{"compound": "capacitor at V = 0 (film: wurtzite Al0.86Sc0.14N (0001), both electrodes: NbN (111) with N termination)", "system": "8 cation planes thick, ordered alloy with zigzag chains of the rarer cation, rock-salt NbN strained to fit the film, single domain, at the interface that the polarization points toward", "method": "r2SCAN+rVV10", "remark": "not checked against measurements; an electrode reconstructed; an interface reacted", "interfacial Al–Nb contact density (Al in the film, Nb in the electrode) [per nm²]": 11.5, "shortest distance from a film aluminum atom to an electrode niobium atom [Å]": 3.06, "average length of interfacial contacts between Al atoms of the film and Nb atoms of the electrode [Å]": 3.25, "interfacial Sc–Nb contact density (Sc in the film, Nb in the electrode) [per nm²]": 4.9, "shortest distance from a film scandium atom to an electrode niobium atom [Å]": 3.26, "average length of interfacial contacts between Sc atoms of the film and Nb atoms of the electrode [Å]": 3.40}